IrZrSi (#11) / DFT-r2SCAN / E_form -1.16 eV/atom
Zn2Fe2LaC (#123) / r2SCAN+rVV10 / volume 15.0 A^3/atom
In3PtPd2Ta3 (#189) / DFT-r2SCAN / E_form -0.15 eV/atom
In2AlN2P (#156) / MACE-MPA-0 (machine-learned potential) / E_form -0.26 eV/atom
SnZnY (#194), +1% biaxial strain in the (0001) plane, other dimensions held / r2SCAN+D3(BJ) / density of states N(E) averaged over approximately EF ± 0.2 eV 0.437 states/eV per atom / E(ε) − E(0) 2.770 meV per atom / mean in-plane stress σ∥ (positive = tensile) 1.932 GPa
TlSbF6 (#166), started as C2/m / DFT-HSE06 / volume 18.1 A^3/atom
NaK2P (#194) / DFT-PBEsol / θD from elastic constants 271.5 K
NbK2FrO4 (#121), +3% shear strain between [110] and [001] / DFT-HSE06 / theoretical electronic band gap 5.07 eV
KLiTeBr4Cl2 (C2) / MACE-MPA-0+D3(BJ) (machine-learned potential) / E_form -1.30 eV/atom
NiFeCu2Co6 (#38) / EAM (force field) / lowest zone-center optical phonon frequency (negative if imaginary) 60.45 1/cm
Sc2Mg2O5 (#194) / DFT-HSE06 (remark: doubtful: it includes the strain energy of another functional's geometry) / E_form -3.24 eV/atom
In2Sc3YN6 (#38), -1.2% biaxial strain in the (001) plane / DFT-HSE06 / theoretical electronic band gap 1.76 eV